## one Xe atom on free-standing monolayer h-BN with a 16-atom hole (four rings, fused as in pyrene) whose 10 rim atoms each carry one H, the relaxed defect's two sides differ, and one is called the upper, at the transition state for passing through
r²SCAN+rVV10 results
computed gap between the filled and empty levels at Γ (in a periodic sheet of 122 atoms): 5.04 eV